* Eu2MgZnAl6 [C222]: PBEsol crystal density 4.449 g/cm^3, average distance from each atom to its closest neighbor 2.718 Å, length of lattice vector a 6.036 Å, lattice parameter b 11.36 Å, lattice parameter c 6.050 Å, avg. distance from Mg to its 8 NNs 2.874 Å
* Pb$_2$CdSTe$_2$(11-20) surface [P-3m1], 13.0 Å film: vdW-DF-cx (remark: doubtful: the cells may differ in a second way, such as a distortion that only some of them made, so their differences needn't come from the stated change) CBM depth below vacuum 3.94 eV